Calculated properties

compound  symmetry  case  method  remark  result
Al2Te5  I4/m  -  PBEsol+D3(BJ)  -  directionally averaged hole effective mass (harmonic mean) 0.264 mₑ
Pt3Ag  R-3m  (11-20) surface, 5.5 Å film  HSE06  doubtful: it includes the strain energy of another functional's geometry  γ_surf 1.85 J m⁻²
alpha-MoO3  Pnma  Pd substituting for Mo, 12.5% Pd  r2SCAN+rVV10  -  total spin moment ms of the cell 2 Bohr magnetons; largest local magnetic moment (spin contribution) 0.845 Bohr magnetons
(100)-oriented Y2Mo2Ge2C surface  C2/m  film 13.7 angstroms in thickness  r2SCAN  -  mean nearest-neighbor separation 2.303 angstrom; separation of the film's two opposite outermost atomic planes 12.58 angstrom; shortest interatomic contact 1.856 angstrom